## PbCdZn2Se4 [P3m1]
r2SCAN results
hole mass (harmonic mean over directions): 0.679 m_e

## MgGeP2 (magnesium germanium phosphide) [I-42d, tetragonal]
MGGAC results
hole mass (harmonic mean over directions): 0.372 m_e
median energy of the optical transitions: 5.423 eV